Calculated properties

| crystal | system | theory | remark | segregation energy from interstitial solution in bulk copper to the energetically most favourable site (negative if bound) [eV] |
|---|---|---|---|---|
| fcc Cu Σ3(111)[1-10] symmetrical tilt grain boundary with C solute | solute coverage of one atom per 0.66 nm² | r²SCAN | this method missed its lab check | -0.04 |